Calculated properties

An O atom (bonded to 2 Ga and 1 Zn; 2.68 Å from the defect) at interstitial H (charge -1; as H on metal; nearest metals Ga at 1.7 Å, Zn at 1.8 Å, Ga at 3.1 Å, In at 3.4 Å and In at 3.5 Å) in low-density a-InGaZnO4 (ρ = 4.75 g/cm³) was studied in HSE06 on r2SCAN geometries (remark: such values missed their lab check; a learned potential made the glass; usually not the lowest form at this charge), where its ¹⁷O QCC (C_Q) equals 2.76 MHz.